Q: What does PBE give for hexagonal CMoNTa(11-20) surface (#187) (t_film = 5.4 Å)?
A: The work function is 3.66 eV.

Q: What does PBE give for orthorhombic Mo4Ti(010) surface (#69) (t_film = 6.8 Å)?
A: The work function is 4.69 eV.

Task: estimate the r2SCAN result for hexagonal close-packed iridium(10-10) surface (t_film = 7.1 Å).
Answer: work function 5.41 eV
As measured, Ir (Fm-3m) has a work function of 5.6 eV (typical value).

Q: What does r2SCAN give for gold(001) surface (t_film = 8.3 Å)?
A: The work function is 5.05 eV.
Experiment gives it a work function of 5.47 eV (fcc, single crystal, (001) face).

Task: estimate the LDA result for a sheet of GeBi2S2Te2 (R3m) (2 layers) (remark: doubtful).
Answer: work function 5.57 eV

Q: What does PBE give for orthorhombic HfPtSi(010) surface (#62) (t_film = 3.9 Å)?
A: The work function is 4.56 eV.

Task: estimate the vdW-DF2 result for a thin film exposing the (100) face of titanium monosilicide (about 10 Å thick, with carbon in place of the outermost silicon).
Answer: work function 2.81 eV

Q: What does PBE give for tetragonal ordered Hf0.5Ti0.5N(110) surface (#123) (t_film = 8.8 Å)?
A: The work function is 2.30 eV.

Q: What does BLYP give for a thin film exposing the (100) face of NiPt (approximately 9 Å thick, {111} in cubic notation, with copper replacing the outermost platinum)?
A: The work function is 4.33 eV.

Q: What does PBEsol+D3(BJ) give for hexagonal indium metal(0001) surface (#194) (t_film = 19.4 Å)?
A: The work function is 3.90 eV.
When In (tetragonal, I4/mmm) is measured, the work function is 4.12 eV.

Q: What does r2SCAN give for the (11-20) surface of NbTiN2 (P3m1) (9.6 Å film)?
A: The work function is 3.47 eV.

Q: What does r2SCAN give for the (010) surface of Ni3In2Sb2 (Cm) (4.1 Å film)?
A: The work function is 4.35 eV.